{"formula": "amorphous In-Ga-Zn oxide (In:Ga:Zn = 4:1:1)", "case": "O atom (neighbours In at 2.11 Å (which has 4 O), In at 2.11 Å (5 O), In at 2.24 Å (5 O); 2.19 Å from the defect) at an O vacancy with one H 3.5 Å away (charge 0; as H on metal; the missing O was bonded to 2 In, 1 Ga and 1 Zn; the metals nearest to the vacant site are Zn at 1.9 Å, In at 1.9 Å, Zn at 2.7 Å, In at 2.7 Å and In at 3.5 Å)", "xc": "r²SCAN", "remark": "not checked against measurements; a learned potential made the glass; it may ionize in a larger cell; this form is never the stable one in HSE06", "¹⁷O a_iso [MHz]": -55.1, "¹⁷O HFC tensor principal value of least magnitude [MHz]": -37.0, "principal ¹⁷O HFCC (middle in magnitude) [MHz]": -37.4, "largest-magnitude principal component of the oxygen-17 hyperfine interaction [MHz]": -91.0}
{"formula": "rhombohedral perovskite LAO", "case": "Hf atom occupying an Al lattice site next to a Sr atom occupying a La lattice site, minimum-energy configuration at every charge state", "xc": "DD-r²SCAN", "remark": "not checked against measurements", "(+/2+) level relative to the valence band maximum [eV]": 0.44}
{"formula": "a-InGaZnO (In:Ga:Zn = 3:2:1)", "case": "In atom (bonded to 4 O at 2.04 to 2.08 Å), quenched sample no. 7, free of defects", "xc": "HSE06 on r²SCAN geometries", "remark": "such values missed their lab check, which had only other elements; a learned potential made the glass", "¹¹⁵In quadrupolar coupling constant C_Q [MHz]": -162}
{"formula": "β-Si3N4(0001) with 6.0 NH2 and 6.0 NH per nm²", "case": "reaction N-SiH2(NHtBu)* + H → N-SiH(NHtBu)* + H2 (hydrogen abstraction by a radical; following N-H* + SiH2(NHtBu)2 → N-SiH2(NHtBu)* + tBuNH2; the grafted Si is bonded to one NH of the surface), 1.50 nm² cell", "xc": "HSE06-D3(BJ)//r²SCAN+rVV10 with a CCSD(T) cluster correction", "remark": "not checked against measurements; no other adsorption site was searched", "energy change on reactant adsorption (adsorbed minus separated) [eV]": -0.04}